First-principles data

As4Se3 (tetraarsenic triselenide) (#166), substitutional Pb impurity at the As site (PbAs) (3-fold site), site fraction 1/28 by r²SCAN+D3(BJ) (remark: doubtful: it includes the strain energy of another functional's geometry) → energy of substitution 0.0 eV
Ga5P3Se3 (Pm), S substituting for Se (2-fold site), 1 in 9 by GGA-PBEsol → energy of substitution -0.2 eV
Ba2Ti13O22 (barium titanium oxide) (#64), substitutional F impurity at the O site (FO) (site 5 of 7), site fraction 1/44 by SevenNet-l3i5 (machine-learned potential) → energy of substitution 0.4 eV
Ni9Ge2As (P4/mmm), Bi substituting for Ge, 1 in 8 by HSE → energy of substitution 2.0 eV
Sc-Mn-Al compound ScMn4Al8 (#12), substitutional Tl impurity at the Al site (TlAl) (12-fold site), site fraction 1/16 by r²SCAN → energy of substitution 2.4 eV
InTe (Fm-3m), Ca substituting for In, 1 in 16 by r²SCAN → energy of substitution -2.6 eV
ordered Ta1.5Nb0.5VC3 (#99), substitutional Ti impurity at the vanadium site (Ti_V) (site 1 of 2), site fraction 1/8 by GGA-PBEsol → energy of substitution -1.2 eV
La8Ge3Se5 (R-3m), S substituting for Se (site 1 of 3), 1 in 10 by HSE → energy of substitution -0.2 eV
HfNb2C3 (P-3m1), Zr substituting for Nb, 1 in 8 by r²SCAN+SOC → energy of substitution -0.8 eV
Nb-Pt-Sn compound Nb4Pt5Sn5 (#1), substitutional Zn impurity at the Pt site (ZnPt) (7-fold site), site fraction 1/10 by r²SCAN+rVV10 (remark: doubtful: it includes the strain energy of another functional's geometry) → energy of substitution 3.3 eV
Be1 Cd1 Ge1 O4 (#82), substitutional Bi impurity at the Ge site (BiGe), site fraction 1/5 by r²SCAN → energy of substitution 4.1 eV
ordered V3Sn0.5Ge0.5 (#200), substitutional Sb impurity at the Sn site (Sb_Sn), site fraction 1/4 by MACE-MPA-0 (machine-learned potential) → energy of substitution -0.3 eV
Mo-Al compound MoAl5 (#182), substitutional Zr impurity at the Mo site (ZrMo), site fraction 1/8 by mBEEF (remark: doubtful: it includes the strain energy of another functional's geometry) → energy of substitution 0.3 eV
hexagonal WC (P-6m2), Mn substituting for W, 1 in 18 by AM05 (remark: doubtful: it includes the strain energy of another functional's geometry) → energy of substitution 1.1 eV
SrFe2P4 (I4/mmm), Se substituting for P, 1 in 16 by SevenNet-l3i5 (machine-learned potential) → energy of substitution 0.6 eV
ordered PbS0.25Se0.25Te0.5 (#166), substitutional Cl impurity at the Se site (ClSe), site fraction 1/4 by PET-OMAD-S (machine-learned potential) → energy of substitution -0.5 eV
ordered Hf0.5Zr0.5NbN2 (#187), substitutional B impurity at the N site (BN) (next to 3 Nb and 3 Zr), site fraction 1/16 by PET-MAD-S 1.6 (machine-learned potential) → energy of substitution 2.3 eV
K3Au3As2 (R-3m), Pb substituting for Au, 1 in 12 by WC (remark: doubtful: it includes the strain energy of another functional's geometry) → energy of substitution 1.5 eV
Sc-Zr-Pd compound ScZr3Pd12 (#123), substitutional Co impurity at the Pd site (CoPd) (site 4 of 5), site fraction 1/24 by optPBE-vdW (remark: doubtful: it includes the strain energy of another functional's geometry) → energy of substitution 1.4 eV
Ag2 Be1 Ge1 Se4 (#82), substitutional Br impurity at the Se site (BrSe), site fraction 1/16 by r²SCAN → energy of substitution 0.4 eV
Ba2AgAuSb2 (P-6m2), Si substituting for Sb (next to 3 Ag), 1 in 8 by rVV10 (remark: doubtful: it includes the strain energy of another functional's geometry) → energy of substitution 1.5 eV
Mg4Pt2PdAu (R-3m), Ag substituting for Pt, 1 in 8 by rev-vdW-DF2 (remark: doubtful: it includes the strain energy of another functional's geometry) → energy of substitution 1.1 eV
Ca-Nb-Sn compound CaNb6Sn6 (#191), substitutional Pb impurity at the Sn site (PbSn) (site 2 of 3), site fraction 1/18 by HSE → energy of substitution 0.6 eV
Cd3 Se1 Te2 (#9), substitutional As impurity at the Se site (AsSe), site fraction 1/6 by GGA-PBEsol → energy of substitution 1.8 eV
epsilon-tantalum nitride (#189), substitutional Ni impurity at the Ta site (NiTa) (6-fold site), site fraction 1/18 by HSE → energy of substitution 3.8 eV
clinoenstatite-type magnesium metagermanate, substitutional Ni impurity at the Mg site (NiMg) (site 1 of 2), site fraction 1/8 by r²SCAN+rVV10 → energy of substitution 3.9 eV
ordered CdSe0.75Te0.25 (#38), substitutional S impurity at the Te site (STe), site fraction 1/4 by AM05 (remark: doubtful: it includes the strain energy of another functional's geometry) → energy of substitution -0.9 eV
Sr2Au4AgZn3 (C222), Ni substituting for Zn (5-fold site), 1 in 9 by SevenNet-l3i5 (machine-learned potential) → energy of substitution 0.8 eV
Hf2ZrIrN (hafnium zirconium iridium nitride) (#63), substitutional Sn impurity at the Ir site (SnIr), site fraction 1/6 by GGA-PBEsol → energy of substitution 1.4 eV
ScRh2PtB (P2/m), Ag substituting for Pt, 1 in 6 by HSE (remark: doubtful: it includes the strain energy of another functional's geometry) → energy of substitution 2.4 eV
GeS2 (germanium disulfide) (#122), substitutional Ru impurity at the Ge site (RuGe), site fraction 1/10 by r²SCAN → energy of substitution 1.5 eV
La2Pt3AgGe4 (lanthanum platinum silver germanide) (#21), substitutional Sb impurity at the Ge site (SbGe) (site 3 of 3), site fraction 1/12 by optB88-vdW (remark: doubtful: it includes the strain energy of another functional's geometry) → energy of substitution 0.0 eV